Compound	Space group	Method	Result
BiAuCa₂	P4/mmm	r2SCAN+rVV10	magnitude of CQ(Au) 163 MHz; max. NQR freq. (Au) 81.3 MHz
PdAu2Bi6	P21/c	r2SCAN+rVV10	magnitude of CQ(Au) 119 MHz; max. NQR freq. (Au) 61.5 MHz
AuPdBi₂O₆	P2₁/c	DFT (r2SCAN)	magnitude of CQ(Au) 161 MHz; max. NQR freq. (Au) 89.9 MHz
Hg₂CaRb₃F₉	P3̄m1	DFT (r2SCAN)	magnitude of CQ(Hg) 3.25 MHz; max. NQR freq. (Hg) 1.62 MHz
La2Rh3AuGa4	P-4m2	DFT (r2SCAN)	magnitude of CQ(Au) 165 MHz; max. NQR freq. (Au) 82.5 MHz
InIrZr	Pnma	DFT (r2SCAN)	magnitude of CQ(Ir) 485 MHz; max. NQR freq. (Ir) 255 MHz
PdCoTe₆	P1̄	DFT (r2SCAN)	magnitude of CQ(Pd) 20.8 MHz; max. NQR freq. (Pd) 6.21 MHz
La2AuSb4	P-4m2	r2SCAN+rVV10	magnitude of CQ(Au) 83.1 MHz; max. NQR freq. (Au) 41.6 MHz
Zn₆AuCu	P1̄	DFT (r2SCAN)	magnitude of CQ(Au) 207 MHz; max. NQR freq. (Au) 104 MHz
AuNi₉Nb₂	P4/mmm	DFT (r2SCAN)	magnitude of CQ(Au) 20.3 MHz; max. NQR freq. (Au) 10.1 MHz
IrRuZr₆	I4/mmm	DFT (r2SCAN)	magnitude of CQ(Ir) 55.4 MHz; max. NQR freq. (Ir) 27.7 MHz
HfOsGe	P-62m	DFT (r2SCAN)	magnitude of CQ(Os) 273 MHz; max. NQR freq. (Os) 137 MHz
AuPd₃Ca₂Sb₄	P4̄m2	DFT (r2SCAN)	magnitude of CQ(Au) 49.3 MHz; max. NQR freq. (Au) 24.6 MHz
Sn₂Ir₃Ca	P6/mmm	DFT (r2SCAN)	magnitude of CQ(Ir) 184 MHz; max. NQR freq. (Ir) 92.4 MHz
Sn₂AuBa	C2/c	DFT (r2SCAN)	magnitude of CQ(Au) 143 MHz; max. NQR freq. (Au) 75.1 MHz
HgMgSe₂	Cm	r2SCAN+rVV10	magnitude of CQ(Hg) 425 MHz; max. NQR freq. (Hg) 216 MHz
NbS4I	C2/c	r2SCAN+rVV10	magnitude of CQ(I) 1480 MHz; max. NQR freq. (I) 441 MHz
Au₃Pd₂Am	P6/mmm	DFT (r2SCAN)	magnitude of CQ(Au) 314 MHz; max. NQR freq. (Au) 178 MHz
Pt₅Pd₂Mg	I4/mmm	DFT (r2SCAN)	magnitude of CQ(Pd) 1.33 MHz; max. NQR freq. (Pd) 0.398 MHz
AlZn₂AuSr	I4mm	DFT (r2SCAN)	magnitude of CQ(Au) 86.1 MHz; max. NQR freq. (Au) 43.1 MHz; electric field gradient asymmetry η at the zinc nucleus 0.01
HgBa₂F₈	Immm	DFT (r2SCAN)	magnitude of CQ(Hg) 100 MHz; max. NQR freq. (Hg) 50.5 MHz
LaIr4In6	I-42m	DFT (r2SCAN)	magnitude of CQ(Ir) 397 MHz; max. NQR freq. (Ir) 199 MHz
IrMnZr₂	P4/mmm	DFT (r2SCAN)	magnitude of CQ(Mn) 1.52 MHz; max. NQR freq. (Mn) 0.455 MHz; electric field gradient Vzz at Ir 11.9 ×10²¹ V/m²; electric field gradient asymmetry η at the iridium nucleus 0.00; magnitude of CQ(Ir) 234 MHz; max. NQR freq. (Ir) 117 MHz
Ir₃NpK₂O₁₂	R3̄m	DFT (r2SCAN)	magnitude of CQ(Ir) 600 MHz; max. NQR freq. (Ir) 314 MHz
SnIrSr₂N	P4/mmm	DFT (r2SCAN)	magnitude of CQ(Ir) 1095 MHz; max. NQR freq. (Ir) 547 MHz
AuCuSr₃	C2/m	DFT (r2SCAN)	magnitude of CQ(Au) 175 MHz; max. NQR freq. (Au) 89.2 MHz
LaIrZnAl	R3m	DFT (r2SCAN)	magnitude of CQ(Ir) 673 MHz; max. NQR freq. (Ir) 337 MHz
Zn₂AuLa	Cmcm	DFT (r2SCAN)	magnitude of CQ(Au) 334 MHz; max. NQR freq. (Au) 171 MHz
Hg₂Mg₂OF₆	Fd3̄m	DFT (r2SCAN)	magnitude of CQ(Hg) 273 MHz; max. NQR freq. (Hg) 136 MHz; electric field gradient asymmetry η at the fluorine nucleus 0.25
Hf2RuIr	Cmcm	DFT (r2SCAN)	magnitude of CQ(Ir) 361 MHz; max. NQR freq. (Ir) 185 MHz
Au₂K₃CsH₆	P3̄m1	DFT (r2SCAN)	magnitude of CQ(Au) 1349 MHz; max. NQR freq. (Au) 674 MHz
IrRb₄O₄	I4/m	DFT (r2SCAN)	magnitude of CQ(Ir) 1048 MHz; max. NQR freq. (Ir) 524 MHz